{"compound": "Ca2CdCuGa6", "space_group": "C222", "method": "PBEsol", "formation energy per atom [eV atom⁻¹]": -0.38}
{"compound": "TiPt2Se5Te", "space_group": "Cm", "method": "r²SCAN+D3(BJ)", "formation energy per atom [eV atom⁻¹]": -0.63}
{"compound": "BaCdF4", "space_group": "Cmcm", "method": "PET-MAD-S 1.6 (machine-learned potential)", "formation energy per atom [eV atom⁻¹]": -3.29}
{"compound": "Li2CrO2", "space_group": "P-3m1", "method": "PBEsol", "remark": "not the ground state", "formation energy per atom [eV atom⁻¹]": -1.49}
{"compound": "Ir3Ga", "space_group": "Cmmm", "method": "mBEEF", "formation energy per atom [eV atom⁻¹]": -0.17}
{"compound": "InGaAl2Sb4", "space_group": "P-42m", "method": "LDA", "remark": "doubtful: it includes the strain energy of another functional's geometry", "formation energy per atom [eV atom⁻¹]": -0.11}
{"compound": "AgCd2InSe4", "space_group": "I-42m", "method": "PET-OMAD-S (machine-learned potential)", "formation energy per atom [eV atom⁻¹]": -0.46}
{"compound": "Y2Ni2Ga", "space_group": "Immm", "method": "r2SCAN", "formation energy per atom [eV atom⁻¹]": -0.57}
{"compound": "Na2GeMoN4", "space_group": "I-4", "method": "PBEsol", "formation energy per atom [eV atom⁻¹]": -0.38}
{"compound": "Ag2N2C2SO", "space_group": "Pm", "method": "rVV10", "formation energy per atom [eV atom⁻¹]": -0.04}
{"compound": "Ca4AsS2Cl", "space_group": "I4/mmm", "method": "vdW-DF", "formation energy per atom [eV atom⁻¹]": -2.19}
{"compound": "CoTiNi2N", "space_group": "P4/mmm", "method": "vdW-DF-cx", "remark": "doubtful: it includes the strain energy of another functional's geometry", "formation energy per atom [eV atom⁻¹]": -0.26}
{"compound": "In3Ga3SeS2Te3", "space_group": "P1", "method": "r²SCAN+D3(BJ)", "formation energy per atom [eV atom⁻¹]": -0.52}
{"compound": "PtPdCu2", "space_group": "Fm-3m", "method": "r2SCAN", "formation energy per atom [eV atom⁻¹]": -0.13}
{"compound": "V6IrGa", "space_group": "Pm-3", "method": "r²SCAN-L", "formation energy per atom [eV atom⁻¹]": -0.36}
{"compound": "In4AlBi2Sb3", "space_group": "P1", "method": "LDA", "remark": "doubtful: it includes the strain energy of another functional's geometry", "formation energy per atom [eV atom⁻¹]": -0.04}
{"compound": "PtAl4Si", "space_group": "P4/mmm", "method": "r²SCAN+rVV10", "formation energy per atom [eV atom⁻¹]": -0.50}
{"compound": "ordered NbAs0.125P0.875", "space_group": "Cmm2", "method": "MACE-MPA-0 (machine-learned potential)", "formation energy per atom [eV atom⁻¹]": -0.93}
{"compound": "LiFeBr4", "space_group": "Cmmm", "method": "PBEsol", "remark": "doubtful: it relaxed to a cell whose proportions differ from the given one's by over 8%", "formation energy per atom [eV atom⁻¹]": -0.88}
{"compound": "Ta5V", "space_group": "P-3m1", "method": "RPA@r²SCAN", "formation energy per atom [eV atom⁻¹]": 0.04}
{"compound": "HfWSi2C4", "space_group": "P3m1", "method": "HSE06", "formation energy per atom [eV atom⁻¹]": 0.12}
{"compound": "LaPdAgGa2", "space_group": "I-4m2", "method": "BEEF-vdW", "formation energy per atom [eV atom⁻¹]": -0.56}
{"compound": "Pd2B", "space_group": "C2/m", "method": "PBEsol", "formation energy per atom [eV atom⁻¹]": -0.22}
{"compound": "ordered Sr2TeBr0.5Cl1.5", "space_group": "Cm", "method": "PBEsol", "formation energy per atom [eV atom⁻¹]": -2.18}